When Y4HfZrSi2O14 (space group Cm) is calculated with PBE (remark: doubtful), the hole mass (harmonic mean over directions) is 1.731 m_e.